First-principles data

| compound | space group | case | functional | remark | result | experiment |
|---|---|---|---|---|---|---|
| Y4TeS2 | No. 166 | - | r2SCAN+rVV10 | - | bulk elastic modulus 74 GPa | - |
| AgInTeSe | No. 24 | - | r2SCAN | - | E_form -0.44 eV atom⁻¹ | - |
| AgIn4AlSe8 | P-42m | (001) surface | r2SCAN+rVV10 | - | VBM depth below vacuum 5.66 eV | - |
| Li3CuMg8In4S16 | No. 8 | (24-1) face | r2SCAN | - | surface energy σ 0.60 J m-2 | - |
| zinc-blende indium arsenide | - | - | r2SCAN+rVV10 | - | net spin moment 0.00 μB per atom | - |
| Ag2HgS2 | No. 12 | - | HSE06 | - | calculated smallest direct band-gap energy Eg,dir 2.27 eV; calculated energy gap including spin-orbit interaction 1.69 eV | - |
| Sr2MnSi2O7 | P-421m | - | r2SCAN+U+rVV10 | - | G-modulus 39 GPa; E 103 GPa | - |
| Ra2As2O7 | No. 2 | - | r2SCAN | - | self-trapped hole (STH) level above Ev 2.31 eV; stabilisation energy of the self-trapped hole relative to the delocalised hole 1.034 eV | - |
| Gd3Y13O24 | No. 1 | - | HSE06 | - | calculated bandgap energy 5.52 eV | - |
| Hf4NbN4 | No. 87 | species: O2 | r2SCAN | - | energy liberated on incorporation of O2 10.73 eV per molecule; O2 uptake by weight in the first reaction step 1.9 % | - |
| Ag2SnSeS2 | No. 36 | - | HSE06+D3 | - | net spin moment 0.00 μB per atom | - |
| La2Pd5Au12 | No. 166 | - | r2SCAN | - | net spin moment 0.00 μB per atom | - |
| PbFCl-type lanthanum fluorosulfide | - | - | HSE06 | - | calculated bandgap energy 2.39 eV | optical gap 3.0 eV (tetragonal, PbFCl type, diffuse reflectance) |
| Y2MnFeO6 | P21/c | - | r2SCAN+U | - | E_form -2.95 eV atom⁻¹ | - |
| Bi7Ta3O18 | P1 | - | an optimally tuned hybrid with spin-orbit coupling | - | calculated bandgap energy 3.49 eV | - |
| CuNbTe2 | No. 11 | - | r2SCAN | another defect is cheaper | lowest formation energy of an AB + BA antisite defect pair 2.29 eV | - |